DFT results

When lithium substituting for carbon (Li(C)) in 4H-SiC (polytype 4H, site C(k), defect charge -1, Li relaxed off-site (akin to interstitial + adjacent vacancy), scattering by free carriers excluded, direction-averaged) is calculated with HSE06 (partly with r2SCAN force constants) + T-matrix and Boltzmann transport (remark: the same calculation in r2SCAN missed its lab check on dopants that give free carriers; the defect's scattering is probably a little low; from a small supercell, whose images affect the defect strongly), the critical defect concentration for a 10% drop in κL at 300 K is 4.5e+18 cm⁻³ and the critical defect concentration for a 50% drop in κL at 300 K is 7.2e+19 cm⁻³.